DFT results

Task: estimate the harmonic transition-state theory on optB88-vdW//rev-vdW-DF2 result for the formation of Ir(CO)3* and CH2CHCH2* from Ir(CH2CHCH2)(CO)3* on the (211) facet of Ir already carrying 2.2 CH2CHCH2* per nm² (1.82 nm² cell) (remark: the same calculation in rev-vdW-DF2 missed its lab check on clean surfaces' barriers; it may split as it lands; only an estimate, as no saddle converged; may be too fast, as any rise to the separated fragments isn't counted).
Answer: base-10 logarithm of the forward reaction rate constant in s⁻¹ at 200 °C 7.8, base-10 logarithm of the forward reaction rate constant in s⁻¹ at 300 °C 8.7 and base-10 logarithm of the forward reaction rate constant in s⁻¹ at 400 °C 9.3

Q: What does DD-r²SCAN give for Ca on Y's site next to F on O's site in cubic Y2O3 (space group Ia-3) (in its lowest form at each charge) (remark: not checked against measurements)?
A: The relaxation volume ΔV_rel of the -1 charge state, Fermi energy at the valence band edge is 5.0 Å3 and the relaxation volume of the defect with charge -1, electron chemical potential at the CBM is 0.3 Å3.

Q: What does r²SCAN+rVV10 give for diamond(100)-(2×1), with one H on each dimer atom, after replacing 4.0 H per nm² by F (1.01 nm² cell)?
A: The number of back bonds broken in the simulation cell is 0.

Q: What does rev-vdW-DF2 give for an ordered monolayer of the alkyne C12H5F17 (Ge-H* + R-C≡CH → Ge-CH=CHR*, R = 1H,1H,2H,2H-perfluorodecyl) on H-passivated Ge(111) surface with one H per top-layer Ge (2.89 molecules per nm², 2 per cell) (remark: not checked against measurements)?
A: The SAM formation energy per molecule vs the unfunctionalized surface and gas-phase precursor (negative if exothermic) is -2.56 eV and the reaction energy per unit area relative to the uncoated surface and gas-phase molecules (negative = favorable) is -7.4 eV/nm².

Task: estimate the PBEsol ΔSCF on r²SCAN+rVV10 geometries result for a C atom (in C7H9Ru; bonded to 3 H and C) of the adsorbed product of the step Ru(EtCp)2 → Ru(EtCp)* + EtCp* on bare Ru(0001) (coverage 0.99 per nm²) (remark: its lab check passed, but had no case like this; the product may have lower forms).
Answer: C 1s core-level binding energy (CLBE, Fermi-level reference, aligned to one measured peak) 284.72 eV

Task: estimate the PBEsol on rescaled r²SCAN geometries result for a freestanding (111) thin film (t = 0.76 nm) of cobalt monosilicide (space group #198) (12 atomic layers, unlike faces with the top one Co-terminated and cut 0.71 Å above the next Si layer, with 3 F atoms/nm² adsorbed in an ordered layer on the top face, 300 K, current along [10-1]) (remark: not checked against measurements; functionals differ widely on its moments).
Answer: conductance per unit width in the ballistic limit (Fermi energy shifted by -0.2 eV) 3.26 G₀/nm, conductance per unit width in the ballistic limit (Fermi energy shifted by -0.1 eV) 3.58 G₀/nm, conductance per unit width in the ballistic limit (Fermi energy shifted by +0.1 eV) 2.60 G₀/nm and conductance per unit width in the ballistic limit (Fermi energy shifted by +0.2 eV) 2.69 G₀/nm

Task: estimate the HISS result for a pair made of a C vacancy defect and N replacing C (VC–NC) in 4H-carborundum (on the hexagonal site of C and the quasi-cubic site of C, net spin 0 μB at charge +3 and 1 μB at charge +2, in a metastable form at charge +2) (remark: the pair isn't bound at some charges; this method missed its lab check).
Answer: (3+/2+) charge transition level above the VBM 1.52 eV and (3+/2+) charge transition level below the CBM 2.16 eV

Q: What does HISS give for Ir on In's site in bixbyite In2O3 (space group Ia-3) (on the In site with 6 O neighbours at a mean 2.18 Å, net spin 1 μB at charge +1 and 0 μB at charge 0) (remark: such values missed their lab check)?
A: The ΔE_rel at q = +1, initial geometry q = 0 is 0.80 eV, the Huang–Rhys factor for lattice relaxation after the charge-state change 0 → +1, evaluated in charge state +1 is 14, the effective harmonic phonon energy of the q = +1 potential energy curve in the +1/0 configuration coordinate diagram is 51 meV, the ΔE_rel at q = 0, initial geometry q = +1 is 0.81 eV, the Huang–Rhys factor for lattice relaxation after the charge-state change +1 → 0, evaluated in charge state 0 is 15 and the effective harmonic phonon energy of the q = 0 potential energy curve in the +1/0 configuration coordinate diagram is 50 meV.

Task: estimate the r²SCAN ΔSCF result for an O atom (neighbours Zn at 1.83 Å (which has 4 O), Zn at 1.87 Å (4 O), In at 2.08 Å (5 O)) in amorphous In-Ga-Zn-O (In:Ga:Zn = 2:1:3) (defect-free, quenched sample 7) (remark: not checked against measurements; a learned potential made the glass).
Answer: oxygen 1s core-level binding energy minus its mean value in the film without defects -0.64 eV

Task: estimate the RPBE result for Si_2O≡Si dangling bond near the Si(001)/Al2O3 interface (0.6 Å into the Si from interface 2, the lower (001) face of Si against Al2O3, total charge 0, reaction: Si• + HF → Si-F + H) (remark: one path at one site in one model; the released atom ends up bonded, not free; an end point may not be fully relaxed; the path dips below its start; not checked against measurements).
Answer: reaction energy -0.67 eV

Task: estimate the PBEsol on HSE06+D3(BJ) geometries result for a Se vacancy with added 2 F (charge 0; 1.3 Å into the monolayer WSe2 from the interface; nearest its centre are F at 1.0 Å, F at 1.4 Å and W at 2.6 Å) in a stack of monolayer WSe2 capped with amorphous HfO2 (remark: atoms' shifts narrowly missed their lab check; one small model of the interface).
Answer: defect-induced W 4f BE shift in the initial-state approximation (one atom, 2.6 Å from the defect center) 0.50 eV, defect-induced W 4f BE shift in the initial-state approximation (one atom, 2.8 Å from the defect center) 0.52 eV, defect-induced Se 3d BE shift in the initial-state approximation (one atom, 3.0 Å from the defect center) 0.10 eV, defect-induced W 4f BE shift in the initial-state approximation (one atom, 3.0 Å from the defect center) 0.48 eV, defect-induced Se 3d BE shift in the initial-state approximation (one atom, 3.1 Å from the defect center) 0.15 eV and defect-induced Hf 4f BE shift in the initial-state approximation (one atom, 3.1 Å from the defect center) -0.58 eV

Task: estimate the harmonic transition-state theory on r²SCAN+rVV10//rev-vdW-DF2 result for the reaction AlCpCl2* → AlCl2* + (Cp)* on Al/Ru-terminated RuAl(110) (remark: the same calculation in rev-vdW-DF2 missed its lab check on barriers; the slab's lower magnetic state isn't used).
Answer: log10 of the reactive sticking probability at 300 °C 0.0

Task: estimate the DD-PBE0 result for an interstitial N2 in amorphous InGaZnO_x (In:Ga:Zn = 2:3:1) (mean over sites beside voids) (remark: a learned potential made the glass; not checked against measurements; a lower hop is often missed; one hop doesn't show how mobile it is).
Answer: lowest single-hop migration barrier of N2 in charge state 0 2.12 eV

Q: What does hybrid DFT (HSE06) give for As on Si's site next to Zr on Si's site in alpha-quartz SiO2 (space group P3221) (charge 0, spin 1/2, about C1 symmetry, nucleus: O with 2 Si at 1.62 to 1.63 Å, 4.22 Å from the atom with the most spin) (remark: this charge is never the stable one)?
A: The net p-electron spin within the atom's projector augmented-wave sphere is 0.012 electrons.

Task: estimate the DD-PBE0 on HSE06 geometries result for Cd replacing Si (CdSi) in zinc-blende Si0.5Ge0.5 (an ordered alloy, charge 0, spin 1, about C3v symmetry, nucleus: Si with 4 Ge at 2.38 to 2.41 Å, 2.38 Å from the atom with the most spin, mean of 6 alike) (remark: the ground state is unsure; probably depends on the cell's size; the isotropic part lacks core polarization).
Answer: isotropic hyperfine constant a(²⁹Si) -0.37 MHz and b(²⁹Si) (A∥ = a + 2b) -1.83 MHz

Q: What does DFT (r2SCAN) give for an O atom (bonded to 4 In; 3.51 Å from the defect) at an O vacancy holding one H (charge +1; as H on metal; the missing O was bonded to 4 In; nearest metals In at 2.0 Å, In at 2.0 Å, In at 2.3 Å, In at 3.6 Å and In at 3.6 Å) in amorphous In-Ga-Zn-O (In:Ga:Zn = 5:1:3) (remark: not checked against measurements; a learned potential made the glass; without the cell's charged background, about 0.2 eV higher per unit of positive charge; with the core hole its sign may differ)?
A: The initial-state O 1s core-level binding energy shift relative to the O average in the defect-free film is -0.30 eV and the ΔE_B(O 1s, initial state) with respect to the same site in the defect-free cell is 0.18 eV.

Task: estimate the r²SCAN on HSE06 geometries result for a pair made of interstitial Cu and In replacing Hf (Cu(i)–In(Hf)) in monoclinic hafnium(IV) oxide (space group #14) (charge -1, spin 1/2, about C1 symmetry, nucleus: Hf with 7 O at 2.08 to 2.30 Å and 1 Cu at 2.58 Å, 2.58 Å from the atom with the most spin) (remark: hardly checked against measurements for such a metal; this charge is never the stable one; the orbital term is left out, and may be large; the isotropic part lacks core polarization).
Answer: isotropic hyperfine coupling constant of ¹⁷⁷Hf 32.2 MHz and dipolar ¹⁷⁷Hf hyperfine coupling constant T (A∥ = a_iso + 2T) 7.97 MHz

Task: estimate the DFT-LDA result for polar orthorhombic Hf0.5Zr0.5O2 (space group Pca2_1) with 9.38% of the cations replaced by La and 9.38% by V (stress-free, one quasi-random Hf13Zr13La3V3O64 cell, single domain, axis 1 the long one and 3 along the polarization as counted from fluorite) (remark: not checked against measurements; uncertain, as one strain is very soft).
Answer: d31 -15.3 pm/V, d32 -5.6 pm/V, d15 -8.8 pm/V and d24 17.2 pm/V

Q: What does r²SCAN+rVV10 give for the etch step (*N)SiF3 + HF(g) → *NH + SiF4(g) (HF breaking the last Si-N back bond; once the site has reacted with 2 HF; the site also has a dative bond to *NH2) on β-Si3N4(10-10) with 4.5 NH2 and 4.5 NH per nm² (1.32 nm² cell)?
A: The ZPE(TS) − ZPE(adsorbed reactant) is -0.04 eV, the ZPE correction to E_TS (referenced to the separated reactants) is 0.03 eV, the change in zero-point energy upon adsorption, before reaction is 0.07 eV and the zero-point energy correction to the reaction energy from separated reactants to separated products is 0.04 eV.

Task: estimate the r²SCAN+rVV10 result for the reaction Si-O + H2S → Si-SH + H-O of one molecule with one Si-O bond in H-free amorphous silicon oxycarbide with 9 at.% C (Si42C10O64 model) (at one 1.67 Å bond picked as typical, with the attacked Si bonded to 3 O and 1 C, and the leaving O to 2 Si at an angle of 131° to the bond) (remark: barely checked against measurements; the glass is a bond-switching model; other bonds change too; probably about 0.2 eV too low, to judge by coupled cluster on molecules; the highest of 2 saddles).
Answer: E(TS) − E(free molecule) − E(empty glass) 2.42 eV and ΔE‡ relative to the molecule's lowest minimum beside the bond 2.89 eV

Task: estimate the hybrid DFT (HSE06) result for a pair made of Y replacing Hf and Y replacing Hf (YHf–YHf) in hafnon (hafnium(IV) silicate) (charge 0, spin 1, about C2h symmetry, nucleus: O with 1 Si at 1.68 Å and 2 Y at 2.35 to 2.45 Å, with the most spin, mean of 2 alike).
Answer: ¹⁷O HFC principal value A_ii (lowest in magnitude) 36.3 MHz, intermediate-magnitude principal value of the ¹⁷O hyperfine tensor 37.3 MHz, principal component of A(¹⁷O) with the largest absolute value -139 MHz and core contribution to the ¹⁷O Fermi contact term 49.2 MHz

Q: What does hybrid DFT (HSE06) give for a pair made of an O vacancy defect and Mg replacing Ti (VO–MgTi) in tetragonal strontium titanium trioxide (charge +1, spin 1/2, on the O site with 4 Sr and 2 Ti at a mean 2.49 Å, about C1 symmetry, nucleus: Sr with 11 O at 2.60 to 2.84 Å, 2.6 Å from the atom with the most spin) (remark: this charge is never the stable one; some of the distortion may be the host's own)?
A: The electric quadrupole coupling constant of strontium-87 is -28.8 MHz, the η_Q is 0.48, the Voronoi atomic spin population ρ is -0.005 electrons, the PAW-sphere s spin population of the atom is -0.004 electrons and the d-projected spin magnetization within the atom's PAW sphere is -0.003 electrons.

Q: What does r²SCAN+rVV10 give for the reaction La-O + HF → La-F + H-O of one molecule with one La-O bond in amorphous La2Hf2O7 network (at one 2.4 Å bond picked as typical, with the attacked La bonded to 7 O, and the leaving O to 1 Hf and 2 La at angles of 100° and 106° to the bond, in the product) (remark: a learned potential made the glass; other bonds change too; the molecule falls apart with no barrier; the attacked bond doesn't fully break)?
A: The distance between the attacked La and the leaving O is 2.52 angstrom, the d(La–F) between the attacked atom and the F from the molecule is 2.42 angstrom, the F(molecule)–H(transferred) distance is 2.54 angstrom and the d(O_leaving–H_transferred) is 1.04 angstrom.

Q: What does PBEsol on HSE06 geometries give for a pair made of a Ga vacancy defect and Si replacing Ga (VGa–SiGa) in gallium monophosphide (charge -1, spin 1/2, about C1 symmetry, nucleus: P with 4 Ga at 2.36 to 2.38 Å, 3.84 Å from the atom with the most spin, the higher in isotropic coupling's size of 2 such)?
A: The Voronoi atomic spin population ρ is 0.037 electrons.

Q: What does LDA on r²SCAN+rVV10 geometries give for a wurtzite Al0.86Sc0.14N(0001) capacitor with shorted WSi2(110) electrodes (8 cation planes thick, ordered alloy with zigzag chains of the rarer cation, tetragonal WSi2 strained to fit the film, abrupt single-domain model) (remark: the same calculation in r2SCAN+rVV10 missed its lab check; the electrode is strained by up to 7.7%; an electrode reconstructed; includes any change in the interface's bonding)?
A: The ferroelectric modulation of the electron barrier height (polarisation away from minus towards the electrode) is -0.37 eV.

Task: estimate the r²SCAN on HSE06 geometries result for Be replacing Zr (BeZr) in monoclinic zirconium(IV) oxide (space group #14) (charge -1, spin 1/2, about C1 symmetry, nucleus: O with 3 Zr at 2.06 to 2.12 Å, 2.86 Å from the atom with the most spin) (remark: this charge is never the stable one).
Answer: C_Q(¹⁷O) -0.87 MHz and Voronoi atomic spin population ρ 0.016 electrons

Q: What does PBEsol on r²SCAN geometries give for Y diffusion by exchange with a vacancy in AlSc (space group #221) (starting from Y on Al's site and a vacancy of Al, whose lowest pair has Y moved to Sc's site, rich limits set by the pure elements or spontaneous vacancies, ignoring other compounds) (remark: the same calculation in r2SCAN missed its lab check; the whole cell distorts, so it may depend on the cell's size; an upper bound; diffusion in real samples may be far faster)?
A: The Q with thermal equilibrium vacancies (Sc-rich limit) is 2.99 eV and the Q with thermal equilibrium vacancies (Al-rich limit) is 3.93 eV.

Q: What does hybrid DFT (HSE06) give for interstitial N (N(i)) in α-aluminum(III) oxide (charge +3)?
A: The d(N–O) for the 3 closest O atoms is 1.42 angstrom, the harmonic nitrogen–oxygen stretch constant for the 3 closest oxygen atoms is 14.9 eV/Å², the nearest-neighbor N–Al distance is 2.12 angstrom, the N–Al stretching force constant for the nearest Al atom is 4.9 eV/Å², the N–Al distance to the 2nd nearest Al atom is 2.27 angstrom and the radial N–Al force constant k_r (2nd closest neighbouring Al atom) is 6.3 eV/Å².

Task: estimate the LDA on r²SCAN+rVV10 geometries result for a T-phase (P42/nmc) Hf0.5Zr0.5O2 (101) film with 6 layers of metal ions and vacuum on both sides (indexed on a 3.6 × 3.6 × 5.2 Å cell, Hf and Zr in alternate planes, bare, doped with 2 Lu for Hf and 1 O vacancy per 45 Å² cell, dopants in the middle layers) (remark: not checked against measurements; the doped film is only metastable; includes a rearrangement of a face).
Answer: Lu dopant solution energy vs. bixbyite Lu2O3 taken in and monoclinic HfO2 expelled -0.083 eV per Lu and absolute change on doping in the vacuum-level difference between the two faces 0.38 eV

Q: What does LAK on r²SCAN geometries give for an O atom (bonded to 1 In and 3 Zn; 3.04 Å from the defect) at interstitial H (charge -1; as a hydroxyl; nearest metals Zn at 2.3 Å, Zn at 2.5 Å, In at 2.6 Å, In at 2.6 Å and In at 2.8 Å) in amorphous indium zinc oxide with an atomic In:Zn ratio of 1:2 (remark: such values missed their lab check; a learned potential made the glass; it may ionize in a larger cell; metals trap two of the electrons, and in HSE06 such forms are almost never as stable as charge +1; includes a lasting rearrangement of the glass)?
A: The ¹⁷O quadrupolar coupling constant C_Q is -1.90 MHz.

Task: estimate the HSE06 on r²SCAN geometries result for a Zn atom (bonded to 5 O; to 4 O without the defect; 2.60 Å from the defect) at an O vacancy (charge +2; the missing O was bonded to 2 In and 1 Zn; nearest metals Zn at 2.1 Å, In at 2.5 Å, In at 2.5 Å, Zn at 2.6 Å and In at 3.4 Å) in amorphous indium zinc oxide with an atomic In:Zn ratio of 5:1 (remark: such values missed their lab check; a learned potential made the glass).
Answer: ⁶⁷Zn NMR quadrupolar coupling parameter C_Q -16.7 MHz

Q: What does r²SCAN-D4//ωB97X-D3(BJ) give for the vapor-phase silylation Ir(acac)(1,5-cod) + SiHCl3 → Ir(SiCl3)(1,5-cod) + Hacac (Hacac: acetylacetone (enol), acac: acetylacetonate, cod: 1,5-cyclooctadiene) (remark: not checked against measurements)?
A: The singlet TS enthalpy at 298 K with respect to the isolated reactants (step 1 of 2) is 16.2 kJ mol⁻¹.